First-principles data

compound & space group & case & method & remark & formation energy [eV per atom] & lab value \\
\hline
Rh$_{4}$NiY & Cmmm & - & SevenNet-l3i5 (machine-learned potential) & - & -0.33 & - \\
diaspore (HAlO2) & Pnma & - & SevenNet-0 (machine-learned potential) & - & -2.35 & formation enthalpy = -238.6 kcal/mol (diaspore) \\
GaInPSb & R3m & - & PET-MAD-S 1.6 (machine-learned potential) & - & -0.18 & - \\
SnPbSSe & R3m & - & optB88-vdW & doubtful: it includes the strain energy of another functional's geometry & -0.61 & - \\
Ti2CN & R-3m & - & r2SCAN+D3(BJ)-ATM & - & -1.57 & - \\
Mo$_{2}$Si$_{3}$C$_{5}$ & Imm2 & - & r2SCAN+rVV10 & - & 0.27 & - \\
SnTiZr$_{2}$O$_{8}$ & I$\bar{4}$m2 & - & PBE & - & -2.74 & - \\
ordered Sn$_{0.25}$Ge$_{0.75}$ & R3m & - & r2SCAN+rVV10 & doubtful: it includes the strain energy of another functional's geometry & 0.05 & - \\
BiSbTe$_{3}$ & Cm & two-dimensional (2D) nanosheet, 1 layer & PBE+D3(BJ) & - & -0.09 & - \\
SnTi$_{3}$Si$_{4}$S$_{16}$ & I$\bar{4}$m2 & - & PET-MAD-S 1.6+D3(BJ) (machine-learned potential) & - & -0.92 & - \\
MoHfN$_{2}$O$_{2}$ & C2/m & - & r²SCAN & - & -1.82 & - \\
CuFe$_{3}$ & Pm$\bar{3}$m & - & LDA & - & 0.12 & - \\
Ni$_{2}$Fe$_{3}$ & R$\bar{3}$m & - & PBE & - & 0.04 & - \\
HgZn$_{2}$Cd$_{9}$S$_{12}$ & Cm & - & PET-OMat-S (machine-learned potential) & - & -0.62 & - \\
B2 CoAl & Pm-3m & - & SevenNet-0 (machine-learned potential) & - & -0.64 & formation enthalpy = -26 kcal/mol (298 K) \\
Tl$_{2}$Na$_{8}$ClF$_{7}$Br$_{2}$ & Pm & - & PBEsol & - & -2.13 & - \\
WVS2Se2 & P3m1 & - & PBEsol & doubtful: it includes the strain energy of another functional's geometry & -0.80 & - \\
NaSbO$_{2}$ & C2/c & - & vdW-DF-cx & doubtful: it includes the strain energy of another functional's geometry & -1.51 & - \\
CaHBr & P4/nmm & - & PBE+D3(BJ) & - & -1.52 & - \\
Pt$_{2}$Pd$_{4}$La$_{9}$ & P1 & - & SevenNet-l3i5 (machine-learned potential) & - & -0.78 & - \\
NaAg3Ta2Sb2O12 & R3 & - & PBEsol & doubtful: it includes the strain energy of another functional's geometry & -1.72 & - \\
Mg2CdO3 & Immm & - & rVV10 & doubtful: it includes the strain energy of another functional's geometry & -2.28 & - \\
cubic K$_{2}$SiF$_{6}$ & Fm$\bar{3}$m & - & PBEsol & - & -3.16 & formation enthalpy = -2956 kJ/mol (298 K) \\
Hf2GeSiO8 & I-4 & - & PBE & - & -2.86 & - \\
AlGaInAs$_{3}$ & Cm & - & PBEsol & - & -0.31 & - \\
Na2Mg2SbP & Cm & - & AM05 & doubtful: it includes the strain energy of another functional's geometry & -0.34 & - \\
NiFeMn$_{2}$ & P4mm & - & PBEsol & doubtful & 0.00 & - \\
Bi2Sb4Se6Te3 & C2/m & - & PBE+D3 & doubtful: it includes the strain energy of another functional's geometry & -0.21 & - \\
GaAl$_{2}$ScO$_{6}$ & R3 & - & PBEsol & - & -2.94 & - \\
ordered Hf$_{0.8}$Zr$_{0.2}$N & Immm & - & PET-OMat-S (machine-learned potential) & - & -1.81 & - \\
Ta2VC3 & Immm & - & PET-OMAD-S (machine-learned potential) & - & -0.60 & - \\
ZrPt2Se3Te3 & Cm & - & r2SCAN+D3(BJ) & - & -0.69 & - \\